Computed values

LAK on r²SCAN geometries gives a Ga atom (bonded to 4 O; 3.78 Å from the defect) at an O vacancy holding two H (charge 0; as two H on metals; the missing O was bonded to 2 Ga and 1 Zn; nearest metals Ga at 1.7 Å, Ga at 2.0 Å, Zn at 2.4 Å, Zn at 3.0 Å and Zn at 3.3 Å) in amorphous Ga-Zn oxide (Ga:Zn = 1:1) (remark: such values missed their lab check; a learned potential made the glass; the sign means little, as η is near 1) a ⁷¹Ga quadrupole coupling C_Q (eQV_zz/h) of 12.9 MHz.
rev-vdW-DF2 predicts that CH3CHO* → CH3CO* + H* on the Al-terminated NiAl(100) surface has a breaking C-H bond distance at the TS of 1.71 Å, a ν_imag of the transition state (magnitude, slab frozen) of 621 cm⁻¹, a transition-state net Bader charge of the adsorbate of -1.63 e and a ZPVE correction to the forward barrier height of -0.16 eV.
r²SCAN+rVV10 gives the reaction Si-O + HBr → Si-Br + H-O of one molecule with one Si-O bond in amorphous carbon-doped silicon oxide (SiCOH) with a methyl/Si molar ratio of one third (represented by Si30C10O55H30) (for one representative 1.63 Å Si–O bond, attacked Si coordinated by 3 O and 1 C, leaving O by 2 Si, Si–O–Si angle 144°) (remark: not checked against measurements; the glass is a bond-switching model) a reactant complex energy with respect to the isolated molecule and the empty glass of 0.00 eV.
rev-vdW-DF2 predicts that SiH3N(CH3)2* → SiH2N(CH3)2* + H* on Ni/Si-terminated NiSi(111) with 8.6 preadsorbed CO per nm² (lateral cell area: 1.16 nm²) (remark: this method missed its lab check on clean surfaces' barriers; the barrier may be too high, as the path starts above the reactants' lowest state; the surface itself rearranges; the layer rearranges into a higher form than its reference, and a lower one may exist) has a transition-state energy referenced to the vapour-phase reactant of 0.43 eV.
ωB97M-V/SMD//B3LYP-D4 gives the aqueous cleavage of the Si-As bond of SiH2(OH)-AsH2 (a cluster model of arsenic-doped silicon) by HF2⁻ with NH4⁺ (associative mechanism, 3 additional explicit waters, preformed etchant complex at 1 mol/L) (remark: this method missed its lab check) a Δ‡G at 25 °C (greatest increase from the reactants or any preceding local minimum) of 51.5 kJ/mol and a base-10 logarithm of the per-bond Eyring rate in s⁻¹ at 25 °C and a pre-associated etchant concentration of 1 mol L⁻¹ of 3.8.
HSE06-D3(BJ)//r²SCAN+rVV10 predicts that a neutral Te atom on As's site in bare GaAs(001)-β2(2×4) (lateral cell area of 2.55 nm²) (remark: r2SCAN+rVV10 missed its lab check; the reference has a trapped carrier, so it depends on that one's depth) has a layer-7-to-top-layer segregation energy, negative if favourable of -0.90 eV, a segregation energy from the seventh atomic layer to the third atomic layer (a fourfold site) (negative if favourable) of -0.34 eV, a segregation energy from the seventh atomic layer to the third atomic layer (a threefold site next to one anion) (negative if favourable) of -0.75 eV and a seventh-to-fifth-layer segregation energy, negative if favorable of -0.24 eV.
HSE06 gives the complex formed by a substitutional Mg impurity at the Al site and H at an interstitial site in theta-aluminum oxide (charge -1, spin 1/2, on the Al site with 6 O at a mean 1.93 Å, about C1 symmetry, nucleus: O with 3 Al at 1.76 to 1.82 Å, 2.52 Å from the atom with the most spin) (remark: this charge is never the stable one) an a_iso(¹⁷O) of -39.0 MHz, an anisotropic ¹⁷O hyperfine coupling constant b (A∥ = a + 2b) of -6.82 MHz, a ¹⁷O quadrupole coupling constant of 3.52 MHz, an electric field gradient asymmetry parameter of 0.30, a local spin population from Voronoi analysis of 0.042 electrons and an integrated s spin density inside the atomic PAW sphere of 0.004 electrons.
DD-PBE0 on HSE06 geometries gives a substitutional Os impurity at the Ga site in gallium nitride (charge +2, spin 1/2, about Cs symmetry, nucleus: Ga with 4 N at 1.92 to 2.03 Å, 3.29 Å from the atom with the most spin, mean of 2 alike) a ⁶⁹Ga quadrupole coupling constant of 26.7 MHz and a local spin population from Voronoi analysis of 0.008 electrons.